First-principles data

compound, case, method, remark, result
OH-terminated α-cristobalite SiO₂(101) with 4.9 OH nm⁻² as single silanols, "reaction O-Ge(OEt)3* + NH3 → O-Ge(NH2)(OEt)2* + EtOH (co-reactant's ligand exchange; following O-H* + Ge(OEt)4 → O-Ge(OEt)3* + EtOH; the grafted Ge is bonded to one O of the surface), simulation box cross-sectional area: 1.63 nm2", transition-state theory on r2SCAN+rVV10, this method missed its lab check on barriers; a higher saddle may lie on the way; the products lie above the transition state, decadic logarithm of the unimolecular rate constant (s⁻¹) for reaction of the adsorbed complex at 300 °C 5.4; decadic logarithm of the unimolecular rate constant (s⁻¹) for reaction of the adsorbed complex at 400 °C 6.2
"m-HfO₂(1̄11) surface, adsorbate-free", "reaction AlMe2* → AlMe* + Me* (further dissociation; following AlMe3 → AlMe2* + Me*; the grafted Al is bonded to two O of the surface), simulation box cross-sectional area: 1.31 nm2", RPBE//r2SCAN+rVV10, not checked against measurements, activation energy 1.05 eV; ΔE‡_rev 0.02 eV